formula  system  theory  remark  optical effective mass of the holes [m_e]  unscreened plasma energy [eV]
GaP (F-43m) with Ge on 6.25% of the P sites (1.5×10²¹ cm⁻³)  periodic array of neutral dopants, at the undoped r2SCAN lattice, no spin-orbit coupling  LAK on r²SCAN geometries  the same calculation in HSE06 missed its lab check; the mass is rough, as the band is strongly mixed  0.499  2.06